[optB88-vdW//rev-vdW-DF2] bond scission of adsorbed CH2CHCHCH2O that gives CH2CHCCH2O* and H* on ruthenium (10-15) (remark: the same calculation in rev-vdW-DF2 missed its lab check): barrier height from the adsorbed reactant to the transition state = 0.78 eV